Simulation summary

BaF2(111), top Ba atom (originally bonded to 7 F) carrying 1 PMe3, 1.48 nm² cell / r2SCAN+rVV10 / net Bader charge on the Ba atom: 1.71 e / Q$_{Bader}$(ligands, total): 0.04 e / outward displacement Δz of the barium atom: 0.01 Å / shortest barium–surface bond length: 2.65 Å / number of bonds still linking the Ba atom to the surface: 7